{"compound": "In₅AlP₄Sb₂", "space_group": "#25", "system": "neutral antimony-on-indium antisite (next to 3 P and 1 Sb), supercell size: 24 atoms", "method": "PBEsol", "remark": "doubtful", "total magnetization of the cell [μ_B]": 0.211, "largest atomic spin magnetic moment [μ_B]": 0.036}
{"compound": "Ga4Al2PAs5", "space_group": "R3", "system": "Ge substituting for P, 1 in 4", "method": "r2SCAN", "unit-cell edge length a [Å]": 6.891, "c lattice constant [Å]": 19.68, "average of the 4 shortest interatomic distances from the doping site [Å]": 2.418, "change in average atomic volume [%]": 0.573}
{"compound": "InGaAlN₂P", "space_group": "#5", "method": "mBEEF", "DOS near EF (about ±0.4 eV) [states/eV per atom]": 0.051}
{"compound": "PtCu3", "space_group": "Pm-3m", "system": "(111) surface, 6.4 Å film", "method": "AM05", "surface energy per unit area [J/m²]": 1.99}
{"compound": "B2 VRu", "system": "substitutional rhodium on the vanadium site, site fraction 1/16", "method": "HSE12s", "DOS near EF (about ±0.4 eV) [states/eV per atom]": 0.562}
{"compound": "K₃ZrNb₂O₉", "space_group": "#164", "system": "neutral zirconium self-interstitial, 30-atom cell, μi = μi(pure element)", "method": "r2SCAN", "E_form [eV]": -3.30}
{"compound": "GaB₂P₃ (100) surface", "space_group": "#44", "system": "t_film = 8.4 Å", "method": "N12", "remark": "doubtful: it includes the strain energy of another functional's geometry", "surface energy per unit area [J/m²]": 1.11}
{"compound": "SmPt₂Ge₂ (100) surface", "space_group": "#129", "system": "t_film = 4.3 Å", "method": "PBEsol", "DOS near EF (about ±0.2 eV) [states/eV per atom]": 2.554, "spin polarization ratio near the Fermi energy [%]": 75.21, "largest atomic spin magnetic moment [μ_B]": 5.603}
{"compound": "Sn₂SSe", "space_group": "#26", "method": "HSE06@PBE", "calculated VBM–CBM gap [eV]": 0.84}
{"compound": "YFBr₂", "system": "neutral yttrium-site vacancy in a sheet, supercell size: 36 atoms", "method": "PBEsol", "electron affinity (EA) [eV]": 6.49}
{"compound": "La₂Au₄GaSi₃", "space_group": "#115", "system": "neutral lanthanum-site vacancy, supercell size: 30 atoms", "method": "r2SCAN", "average nearest-neighbor outward relaxation at the defect site [Å]": -0.023, "largest atomic shift in the host crystal [Å]": 0.088}
{"compound": "NiCu4Al5", "space_group": "P4/mmm", "system": "(110) surface, 8.3 Å film", "method": "r²SCAN+rVV10", "surface energy per unit area [J/m²]": 1.31}
{"compound": "Zr₃TiFe₂As₃", "space_group": "#38", "method": "HSE06", "ΔEf [eV/atom]": -0.92}
{"compound": "Fe₄ZnGa (100) surface", "space_group": "#12", "system": "t_film = 7.0 Å", "method": "PBEsol", "remark": "doubtful: the cells may differ in a second way, such as a distortion that only some of them made, so their differences needn't come from the stated change", "DOS near EF (about ±0.2 eV) [states/eV per atom]": 0.893, "spin polarization ratio near the Fermi energy [%]": 1.87, "largest atomic spin magnetic moment [μ_B]": 1.771}
{"compound": "Cu₃Sn", "space_group": "#194", "system": "substitutional germanium on the copper site, site fraction 1/18", "method": "r2SCAN", "remark": "doubtful", "substitution energy E_sub [eV]": 1.16}
{"compound": "Sc4IrZn3", "space_group": "P4/mmm", "method": "HSE12", "DOS near EF (about ±0.4 eV) [states/eV per atom]": 0.422}
{"compound": "Ba₂AgCuTe₂F₂", "space_group": "#115", "system": "neutral silver-site vacancy, 32-atom cell, μi = μi(pure element)", "method": "PBEsol", "E_form [eV]": 0.14}
{"compound": "In₂GaAlP₄", "space_group": "#7", "system": "neutral aluminum-site vacancy, supercell size: 32 atoms", "method": "LDA", "remark": "doubtful: a label or description may not fit the structure that was computed", "total magnetization of the cell [μ_B]": 0.000, "largest atomic spin magnetic moment [μ_B]": 0.000}
{"compound": "CoPd₃PtNi₄", "space_group": "#42", "method": "EAM (force field)", "isotropic shear modulus μ (Hill approximation) [GPa]": 53.88, "VRH Young's modulus [GPa]": 146.9, "highest Γ-point phonon frequency of the simulation cell [cm⁻¹]": 239.9, "CoPt₄Ni₄–CoPd₄Ni₄ mixing energy (I4/mmm endmembers as reference) [meV per atom]": 15.70, "VRH Poisson's ratio": 0.364, "polycrystalline longitudinal sound velocity [km/s]": 4.629}
{"compound": "ZrTiPt2Si2", "space_group": "R3m", "system": "neutral Pt vacancy (next to 4 Si, 1 Ti and 3 Zr), 24-atom cell, from the pure elements", "method": "rSCAN", "remark": "doubtful: it includes the strain energy of another functional's geometry", "E_form [eV]": 2.77}
{"compound": "MoPt₂Ge₃", "space_group": "#26", "system": "neutral germanium-site vacancy (next to 2 Ge, 2 Mo and 4 Pt), 24-atom cell, μi = μi(pure element)", "method": "HSE06", "remark": "doubtful: it includes the strain energy of another functional's geometry", "E_form [eV]": 3.00}
{"compound": "cesium metaphosphate", "space_group": "#62", "system": "neutral oxygen-site vacancy (2-fold site), 40-atom cell, μi = μi(pure element)", "method": "r²SCAN+D3(BJ)", "E_form [eV]": 4.22}
{"compound": "Mn₃Cu₃Se₈", "space_group": "#166", "method": "PBEsol+DMFT", "long-time d-shell moment in the paramagnet (maximum over sites) [μ_B]": 2.938, "largest instantaneous d-shell magnetic moment [μ_B]": 3.226}
{"compound": "SrAc₂S₂H₄", "space_group": "#139", "method": "r2SCAN", "unit-cell edge length a [Å]": 4.202, "c lattice constant [Å]": 19.55}
{"compound": "Ba₅Se₄Te", "space_group": "#71", "method": "MACE-MPA-0 (machine-learned potential)", "isotropic shear modulus μ (Hill approximation) [GPa]": 21.94, "VRH Young's modulus [GPa]": 54.88, "VRH Poisson's ratio": 0.251, "polycrystalline longitudinal sound velocity [km/s]": 3.679, "polycrystalline transverse sound velocity [km/s]": 2.121, "Debye temperature ΘD from the average sound velocity [K]": 207.7}
{"compound": "HfTi₂SiO₈", "space_group": "#3", "system": "substitutional selenium on the oxygen site (next to 1 Si), site fraction 1/16", "method": "RS-DDH", "calculated maximum bandgap in the neighbourhood of the Fermi energy [eV]": 3.395, "calculated HOMO-LUMO gap [eV]": 3.395}
{"compound": "InGeS₃", "system": "neutral germanium-on-sulfur antisite (site 3 of 3) in a sheet, 30-atom cell, μi = μi(pure element)", "method": "HSE06", "remark": "doubtful: it includes the strain energy of another functional's geometry", "E_form [eV]": 2.25}
{"compound": "Fe₂Rh₆B (111) surface", "space_group": "#225", "system": "t_film = 17.9 Å", "method": "PBEsol", "E_vac − EF [eV]": 5.22}
{"compound": "SrAg₃Ga₂", "space_group": "#191", "system": "substitutional lead on the gallium site, site fraction 1/12", "method": "r2SCAN", "unit-cell edge length a [Å]": 5.815, "c lattice constant [Å]": 4.362, "average of the 6 shortest interatomic distances from the doping site [Å]": 2.896, "change in average atomic volume [%]": 2.063}
{"compound": "Cd₂SSe", "space_group": "#160", "system": "neutral cadmium-site vacancy (site 4 of 8), supercell size: 48 atoms", "method": "r²SCAN+rVV10", "calculated maximum bandgap in the neighbourhood of the Fermi energy [eV]": 0.942, "calculated HOMO-LUMO gap [eV]": 0.000}
{"compound": "Ba₃Ge₄", "space_group": "#71", "method": "HISS", "DOS near EF (about ±0.2 eV) [states/eV per atom]": 0.389}
{"compound": "Hf₆C", "space_group": "#162", "system": "neutral carbon-site vacancy, C-rich limit, 28-atom supercell", "method": "r2SCAN", "E_form [eV]": 2.07}